Y₂Ni₂In (space group P4/mbm, #127); r2SCAN; r2SCAN resistivity of a square wire of width 8 nm at 300 K, including any spin-orbit correction: 32.4 μΩ cm; r2SCAN Drude scattering time τ of electrons at 300 K, including any SOC correction: 10.0 fs; electrical resistivity due to phonon scattering at 77 K in the Ziman approximation, using r2SCAN with any correction for spin-orbit interaction: 6.30 μΩ cm; r²SCAN intraband plasma frequency with spin-orbit coupling correction, if any: 3.78 eV; phonon-limited TCR at 300 K (r2SCAN, including any SOC correction): 0.351 % per K; ratio of worst-direction to best-direction resistivity in r2SCAN, after any SOC correction: 1.58
Mn5Si3-type Zr₅Si₃; r2SCAN; r2SCAN resistivity of a square wire of width 8 nm at 300 K, including any spin-orbit correction: 34.0 μΩ cm; r2SCAN Drude scattering time τ of electrons at 300 K, including any SOC correction: 16.2 fs; electrical resistivity due to phonon scattering at 77 K in the Ziman approximation, using r2SCAN with any correction for spin-orbit interaction: 5.12 μΩ cm; r²SCAN intraband plasma frequency with spin-orbit coupling correction, if any: 2.80 eV; phonon-limited TCR at 300 K (r2SCAN, including any SOC correction): 0.374 % per K; resistivity anisotropy ρ_max/ρ_min: 2.03